collision-limit rate theory on ωB97M-V//ωB97X-D3(BJ) run on protolysis of Rh(Me-amd)(CO)2 by HBr in the gas phase, giving RhBr(CO)2 and HMe-amd, HMe-amd: N,N'-dimethylacetamidine, Me-amd: N,N'-dimethylacetamidinate (remark: this method missed its lab check on rates; no saddle was found, and the real rate may be far lower; the pair may be trapped as a complex) finished: log10 of an upper bound on the reaction probability per collision (100 °C, high-pressure limit) = -1.1, log10 of an upper bound on the reaction probability per collision (200 °C, high-pressure limit) = -0.4, log10 of an upper bound on the reaction probability per collision (300 °C, high-pressure limit) = -0.2, log10 of an upper bound on the reaction probability per collision (400 °C, high-pressure limit) = -0.1